When monoclinic Sn$_2$Zn$_2$S$_2$TeSe [Pm, monoclinic] is calculated with rVV10, the hole mass (harmonic mean over directions) is 0.238 m_e.
We ran rVV10 on rhombohedral GeAs$_2$S$_4$ [R$\bar{3}$m, rhombohedral] and found that its hole mass (harmonic mean over directions) is 0.450 m_e, its shear modulus (Hill average) is 26.64 GPa, its Young's modulus (Hill average) is 66.74 GPa, its elastic constant C11 is 108.0 GPa and its elastic constant C12 is 39.94 GPa.
We ran vdW-DF3-opt2 on Ba3SnTi2O9 [P-3m1] and found that its hole mass (harmonic mean over directions) is 1.130 m_e.
We ran PBEsol on cubic Ag$_3$NbSe$_4$ [P$\bar{4}$3m, cubic] and found that its hole mass (harmonic mean over directions) is 0.593 m_e, its shear modulus (Hill average) is 12.59 GPa, its Young's modulus (Hill average) is 32.58 GPa, its elastic constant C11 is 55.74 GPa and its elastic constant C12 is 11.58 GPa.